When gaseous AlBr3(OMe2) (name: tribromo(dimethyl ether)aluminium) is calculated with binary-encounter-Bethe (BEB) theory on Hartree-Fock orbitals with an ωB97M-V threshold (remark: not checked against measurements), the total electron-impact ionization cross section Q_ion(100 eV) is 19.9 Å², the total electron-impact ionization cross section Q_ion(200 eV) is 15.2 Å², the total electron-impact ionization cross section Q_ion(500 eV) is 8.72 Å² and the total electron-impact ionization cross section Q_ion(1000 eV) is 5.23 Å².
We ran binary-encounter-Bethe (BEB) theory on Hartree-Fock orbitals with an ωB97M-V threshold on gaseous OCH3 (name: methoxy radical) (remark: not checked against measurements) and found that its total electron-impact ionization cross section Q_ion(100 eV) is 4.11 Å², its total electron-impact ionization cross section Q_ion(200 eV) is 3.46 Å², its total electron-impact ionization cross section Q_ion(500 eV) is 2.13 Å² and its total electron-impact ionization cross section Q_ion(1000 eV) is 1.31 Å².
When gaseous GeCl4(NMe3) (name: tetrachloro(trimethylamine)germanium) is calculated with binary-encounter-Bethe (BEB) theory on Hartree-Fock orbitals with an ωB97M-V threshold (remark: not checked against measurements), the total electron-impact ionization cross section Q_ion(100 eV) is 24.2 Å², the total electron-impact ionization cross section Q_ion(200 eV) is 19.0 Å², the total electron-impact ionization cross section Q_ion(500 eV) is 11.0 Å² and the total electron-impact ionization cross section Q_ion(1000 eV) is 6.61 Å².
When gaseous MoF4(OH) (name: tetrafluoro(hydroxo)molybdenum) is calculated with binary-encounter-Bethe (BEB) theory on Hartree-Fock orbitals with an ωB97M-V threshold (remark: not checked against measurements; Hartree-Fock's electronic state may differ from DFT's), the total electron-impact ionization cross section Q_ion(100 eV) is 8.53 Å², the total electron-impact ionization cross section Q_ion(200 eV) is 8.03 Å², the total electron-impact ionization cross section Q_ion(500 eV) is 5.40 Å² and the total electron-impact ionization cross section Q_ion(1000 eV) is 3.46 Å².
We ran binary-encounter-Bethe (BEB) theory on Hartree-Fock orbitals with an ωB97M-V threshold on gaseous OsCl4 (name: osmium tetrachloride) (remark: not checked against measurements; Hartree-Fock's electronic state may differ from DFT's; a ground state's spin is unsure) and found that its total electron-impact ionization cross section Q_ion(100 eV) is 15.8 Å², its total electron-impact ionization cross section Q_ion(200 eV) is 12.4 Å², its total electron-impact ionization cross section Q_ion(500 eV) is 7.25 Å² and its total electron-impact ionization cross section Q_ion(1000 eV) is 4.38 Å².
When gaseous RuH2(PF3)4 (name: dihydridotetrakis(trifluorophosphine)ruthenium) is calculated with binary-encounter-Bethe (BEB) theory on Hartree-Fock orbitals with an ωB97M-V threshold (remark: not checked against measurements; Hartree-Fock's electronic state may differ from DFT's), the total electron-impact ionization cross section Q_ion(100 eV) is 24.2 Å², the total electron-impact ionization cross section Q_ion(200 eV) is 22.1 Å², the total electron-impact ionization cross section Q_ion(500 eV) is 14.5 Å² and the total electron-impact ionization cross section Q_ion(1000 eV) is 9.22 Å².
When gaseous SiHF2Br (name: bromodifluorosilane) is calculated with binary-encounter-Bethe (BEB) theory on Hartree-Fock orbitals with an ωB97M-V threshold (remark: not checked against measurements), the total electron-impact ionization cross section Q_ion(100 eV) is 7.94 Å², the total electron-impact ionization cross section Q_ion(200 eV) is 6.56 Å², the total electron-impact ionization cross section Q_ion(500 eV) is 4.00 Å² and the total electron-impact ionization cross section Q_ion(1000 eV) is 2.47 Å².
When gaseous LaCl3(OH2) (name: aquatrichlorolanthanum) is calculated with binary-encounter-Bethe (BEB) theory on Hartree-Fock orbitals with an ωB97M-V threshold (remark: not checked against measurements; Hartree-Fock's electronic state may differ from DFT's), the total electron-impact ionization cross section Q_ion(100 eV) is 16.0 Å², the total electron-impact ionization cross section Q_ion(200 eV) is 12.5 Å², the total electron-impact ionization cross section Q_ion(500 eV) is 7.21 Å² and the total electron-impact ionization cross section Q_ion(1000 eV) is 4.34 Å².
We ran binary-encounter-Bethe (BEB) theory on Hartree-Fock orbitals with an ωB97M-V threshold on gaseous SnH3F (name: fluorotrihydridotin) (remark: not checked against measurements) and found that its total electron-impact ionization cross section Q_ion(100 eV) is 5.53 Å², its total electron-impact ionization cross section Q_ion(200 eV) is 4.41 Å², its total electron-impact ionization cross section Q_ion(500 eV) is 2.62 Å² and its total electron-impact ionization cross section Q_ion(1000 eV) is 1.59 Å².
We ran binary-encounter-Bethe (BEB) theory on Hartree-Fock orbitals with an ωB97M-V threshold on gaseous CoO(OH)2 (name: dihydroxooxocobalt) (remark: not checked against measurements; its ionization threshold is unsure; Hartree-Fock's electronic state may differ from DFT's) and found that its total electron-impact ionization cross section Q_ion(100 eV) is 7.17 Å², its total electron-impact ionization cross section Q_ion(200 eV) is 6.50 Å², its total electron-impact ionization cross section Q_ion(500 eV) is 4.31 Å² and its total electron-impact ionization cross section Q_ion(1000 eV) is 2.76 Å².
When gaseous BiOF (name: fluorooxobismuth) is calculated with binary-encounter-Bethe (BEB) theory on Hartree-Fock orbitals with an ωB97M-V threshold (remark: not checked against measurements), the total electron-impact ionization cross section Q_ion(100 eV) is 6.37 Å², the total electron-impact ionization cross section Q_ion(200 eV) is 5.33 Å², the total electron-impact ionization cross section Q_ion(500 eV) is 3.27 Å² and the total electron-impact ionization cross section Q_ion(1000 eV) is 2.02 Å².
We ran binary-encounter-Bethe (BEB) theory on Hartree-Fock orbitals with an ωB97M-V threshold on gaseous OsO3F (name: fluorotrioxoosmium) (remark: not checked against measurements; its ionization threshold is unsure; Hartree-Fock's electronic state may differ from DFT's) and found that its total electron-impact ionization cross section Q_ion(100 eV) is 8.12 Å², its total electron-impact ionization cross section Q_ion(200 eV) is 7.37 Å², its total electron-impact ionization cross section Q_ion(500 eV) is 4.81 Å² and its total electron-impact ionization cross section Q_ion(1000 eV) is 3.05 Å².